Simulation summary

According to PBE0-D3(BJ)//ωB97X-D3(BJ), InCl2⁻ formation through loss of neutral NH3 in DEA to gaseous InCl2(NH3) (remark: not checked against measurements) has a thermochemical onset at 0 K of -2.33 eV.
According to PBEsol on HSE06 geometries, Cu on a lattice site (Cu_Si) in Si (charge -2, spin 1/2, about Cs symmetry, nucleus: Si with 1 Cu at 2.31 Å and 3 Si at 2.34 to 2.37 Å, with the most spin) has a Voronoi spin population of the atom of 0.174 electrons.
According to PBEsol on r2SCAN geometries, Ni diffusion by exchange with a vacancy in Ta2N (space group P-31m) (substitutional on the Ta site, paired with V_Ta) (remark: the same calculation in r2SCAN missed its lab check) has an extrinsic diffusion activation energy (fixed vacancy concentration) of 2.90 eV.
According to LC-ωPBE-D3(BJ)/SMD//B3LYP-D4, Ga(OH)2(H2O)–AsH2 + H3O⁺(aq) (Ga–As acid hydrolysis, GaAs cluster model) (reactants plus 3 explicit H2O, etchant conc. 1 M, hydrolysis route) (remark: this method missed its lab check; in ωB97M-V/SMD it lies below a neighboring minimum, so is no barrier from that side; includes the metal's uptake of water; the metal may hold too few waters) has a ΔG_TS2 relative to the free reactants (Ga-As breaking, T = 25 °C) of 6.7 kJ mol⁻¹.
According to DFT (PBEsol), AlN in the NaCl (B1) structure containing 16.7% calcium and 8.33% tantalum on the metal sites (fully relaxed Al36Ca8Ta4N48 supercell, one special quasi-random structure) (remark: not checked against measurements) has a cell parameter a of 4.246 Å.
At the r2SCAN+rVV10//rev-vdW-DF2 level, CH3 adsorbed on Rh(211) (simulation cell of 1.07 nm² in the surface plane) (remark: the slab's lower magnetic state isn't used) shows an average E_ads at 0.9 adsorbates/nm², negative for exothermic adsorption of -2.40 eV, an average E_ads at 2.8 adsorbates/nm², negative for exothermic adsorption of -2.40 eV, an average E_ads at 5.6 adsorbates/nm², negative for exothermic adsorption of -2.17 eV, an average E_ads at 7.5 adsorbates/nm², negative for exothermic adsorption of -2.08 eV, an average E_ads at 8.4 adsorbates/nm², negative for exothermic adsorption of -1.99 eV and an average E_ads at 9.4 adsorbates/nm², negative for exothermic adsorption of -1.90 eV.
At the rev-vdW-DF2 level, Si-terminated CoSi2(111) with an adsorbed N atom (remark: the surface itself rearranges) shows a net charge of the adsorbed species by Bader analysis of -1.86 e, a work function shift on adsorption at 1 adsorbate per 1.12 nm² of -0.18 eV and a highest harmonic wavenumber of the adsorbate of 765 cm⁻¹.
At the DD-PBE0 on HSE06 geometries level, the vacancy-Ge pair (V_C–Ge_Si) in 4H-SiC (space group P6_3mc) (4H polytype, charge +1, spin 1/2, on the hexagonal site of Si and the quasi-cubic site of C, about Cs symmetry, nucleus: Ge with 3 C at 1.95 to 2.01 Å, part of the defect, 3.12 Å from the atom with the most spin) (remark: the isotropic part lacks core polarization) shows an isotropic hyperfine coupling A_iso of the ⁷³Ge nucleus of -83.5 MHz and a ⁷³Ge dipolar hyperfine constant T (A∥ = a_iso + 2T) of -7.01 MHz.
At the DFT-LDA level, rock salt Al0.75Sc0.25N with Ge on 12.5% of the cation sites and compensating vacancies on 4.17% of the cation sites (stress-free, one quasi-random Al28Sc12Ge6N48 cell) (remark: the same calculation in r2SCAN+rVV10 missed its lab check) shows an energy difference from the wurtzite phase, E − E_wurtzite of 84.3 meV per formula unit.
At the rev-vdW-DF2//r2SCAN+rVV10 level, the reaction Si(nBu)(OH)3 → C4H11O3Si* + H* (by O-H scission; Si(nBu)(OH)3 = butyltrihydroxysilane) on bare tungsten(110) (lateral cell area: 1.13 nm²) (remark: not checked against measurements) shows an energy change from isolated reactants to adsorbed products, surface annealed of -3.02 eV.
At the DFT (PBEsol) level, the band of the umbrella of CH3 bonded to Si (mixed with the rock of CH3 bonded to N; 2 modes per cell) at the reacting site before the step O-H* + O-SiMe2(NMe2)* → (O)2SiMe2* + HNMe2 (earlier: SiMe2(NMe2)2 binds at O-H and loses NMe2 as HNMe2) on amorphous SiO2 with a surface OH density of 4.1 nm⁻² (lateral cell size 1.5 nm²) (remark: not checked against measurements; one small patch, and a learned potential made the glass) shows an IR intensity per cell from the dynamic dipole normal to the surface of 27 km/mol.
At the optB88-vdW//rev-vdW-DF2 level, the dissociation of adsorbed BH3 into adsorbed BH2 and H on Cl-precovered Mo(110) (5.3 Cl atoms per nm²) (simulation cell of 1.12 nm² in the surface plane) (remark: the same calculation in rev-vdW-DF2 missed its lab check on clean surfaces' barriers; the layer rearranges into a higher form than its reference, and a lower one may exist) shows a reverse activation barrier from the separately adsorbed products of 0.56 eV.
According to r2SCAN ΔSCF, Si on Ga's site next to interstitial H in wurtzite GaN (space group P63mc) (charge 0, atom: N with 1 Si at 1.82 Å and 3 Ga at 1.95 to 2.02 Å, 1.8 Å from the defect) (remark: such values missed their lab check) has a N 1s core-level shift relative to the perfect crystal of 0.07 eV, an initial-state term of ΔE_B(N 1s) (defective minus perfect crystal) of -0.01 eV and a final-state contribution to the N 1s core-level shift relative to the perfect crystal of 0.08 eV.
According to RPBE//rev-vdW-DF2, the conversion of the SiIOC(CH3)(CHC(CH3)(O)) adsorbate to acetylacetonate and SiI adspecies at the Si-terminated (011) face of IrSi (Miller indices for a unit cell with b < a < c) (acac: acetylacetonate) (remark: a much lower path may exist) has an activation energy (E_a) relative to the adsorbed reactant state of 1.04 eV.
At the r2SCAN+rVV10 level, a freestanding Hf0.5Zr0.5O2 membrane with (011) faces and 8 cation layers, derived from the polar oIII polymorph (Pca2_1) ([001] polar axis, Hf and Zr on alternating atomic planes, pristine surfaces identified by the unrelaxed slab's polarization) (remark: not checked against measurements; the film left that phase as it relaxed, and what it became depends on the search; the k-mesh can miss a band edge) shows an ionization potential E_vac − E_VBM at the positively polarized surface of 6.17 eV, an ionisation energy at the polarisation's negative face of 6.17 eV, an E_vac − E_CBM at the positive polar face of 2.00 eV, an E_vac − E_CBM at the negative polar face of 2.00 eV and a theoretical band gap E_g (counting any surface states) of 4.16 eV.
At the HSE06 on r2SCAN geometries level, an O atom (bonded to 3 In and 1 Zn; 3.76 Å from the defect) at interstitial H (charge -1; as H on metal; nearest metals Zn at 1.7 Å, In at 2.0 Å, In at 2.8 Å, In at 3.0 Å and Zn at 3.1 Å) in non-crystalline In–Ga–Zn oxide with [In]:[Ga]:[Zn] = 5:1:6 (remark: such values missed their lab check; a learned potential made the glass; usually not the lowest form at this charge) shows a ¹⁷O C_Q of -2.53 MHz.
At the PBEsol (partly with r2SCAN force constants) + T-matrix and Boltzmann transport level, Zn at the B position in cubic boron arsenide (charge -1, no free-carrier scattering, 1e20 defects/cm³) (remark: the same calculation in r2SCAN missed its lab check on dopants that give free carriers) shows a phonon thermal conductivity at 200 K of 212 W/(m·K), a phonon thermal conductivity at 400 K of 132 W/(m·K) and a phonon thermal conductivity at 600 K of 102 W/(m·K).
At the harmonic transition-state theory on rev-vdW-DF2 level, C2H5* → CH3CH* + H* on the N-terminated ε-TaN(10-11) surface (remark: this method missed its lab check on barriers) shows a log10 of the rate constant of the forward reaction in s⁻¹ at 200 °C of 6.0, a log10 of the rate constant of the forward reaction in s⁻¹ at 300 °C of 7.3, a log10 of the rate constant of the forward reaction in s⁻¹ at 400 °C of 8.3 and a common logarithm of the rate constant of the back reaction in s⁻¹ per site, at 300 °C and unit coverages of 1.8.
According to r2SCAN meta-GGA, an isolated 0.7 nm thick (110) slab of AlTi (space group P4/mmm) (5-atomic-layer film, symmetric Al termination, indexed in the four-atom cell setting) (remark: magnetic here, unlike the bulk, perhaps spuriously; functionals differ widely on its moments) has a largest local magnetic moment on any atom of 0.60 μB, a minimum atomic magnetic moment m_min (negative when opposite to the largest moment) of -0.03 μB and a net total of the atom-resolved magnetic moments (5-atom cell) of 1.17 μB.
According to RPBE ΔSCF on r2SCAN+rVV10 geometries, a surface Al atom (bonded to 6 Ni and 2 Al, and to N of the adsorbate; 0.2 Å above the adsorbate-free surface's top heavy atom) beside intact adsorbed NH3 on bare NiAl(110) surface (coverage 1.08 × 10¹⁴ cm⁻²) (remark: its lab check passed, but had no case like this; its calibration, in a metal, may not carry over) has an E_B(Al 2p3/2) (E_F = 0, calibrated to one experimental line) of 72.84 eV.
At the rev-vdW-DF2//r2SCAN+rVV10 level, the reaction Zn(tfac)* + F* + Htfac(g) → Zn(tfac)2* + HF(g) (tfac = trifluoroacetylacetonate) at a top Zn atom (originally bonded to 4 F and 1 O) on fluorinated wurtzite ZnO(10-10), with 11.9 F per nm² (1.34 nm² cell) (remark: not checked against measurements; the surface is metastable, as it has a lower form) shows a ligand-uptake reaction energy of -0.29 eV.
At the r2SCAN meta-GGA level, P on N's site in β-Si3N4 (space group P63/m) (on the N site with 3 Si neighbours at a mean 1.74 Å, net spin 1 μB at charge +1 and 0 μB at charge 0, in a metastable form at charge +1) (remark: one charge is never the lowest (negative U)) shows a configuration coordinate displacement ΔQ for the +1/0 transition of 4.23 amu^½ Å and a peak atomic displacement for the +1/0 charge-state pair of 0.68 Å.
At the r2SCAN meta-GGA level, a Ga atom (bonded to 4 O; 3.67 Å from the defect) at interstitial H (charge -1; as a hydroxyl; nearest metals Zn at 2.4 Å, Zn at 2.5 Å, In at 2.6 Å, Zn at 3.0 Å and Ga at 3.4 Å) in amorphous form of InGaZnO4 (remark: such values missed their lab check; a learned potential made the glass; metals trap two of the electrons, and in HSE06 such forms are almost never as stable as charge +1) shows a ⁷¹Ga NMR quadrupolar coupling parameter C_Q of -17.2 MHz and an EFG tensor asymmetry of 0.08.
At the r2SCAN+rVV10 level, the reaction Si-O + H2 → Si-H + H-O of one molecule with one Si-O bond in BPSG with an atomic ratio B:P:Si = 3:2:14 (modeled as Si28B6P4O75) (before reaction, molecule next to a 1.62 Å scissile bond chosen as representative, where the attacked silicon has 4 O ligands and the leaving oxygen binds 2 Si at 143° to the bond) (remark: the glass is a bond-switching model) shows a QTAIM charge of the attacked Si center of 3.27 e, an atoms-in-molecules (AIM) net charge of the leaving oxygen of -1.63 e, a Bader charge of the molecule's attacking hydrogen of 0.01 e and a partial charge (Bader) on the transferred H of 0.00 e.